Simulation summary

crystal & space group & system & method & surface energy [J/m²] \\
\hline
hexagonal close-packed Rh & - & (0001) face, t_film = 19.5 Å & PET-OMat-S (machine-learned potential) & 2.0 \\
rock-salt CsF & Fm-3m & (110) surface, 17.1 Å film & DFT-PBEsol & 0.3 \\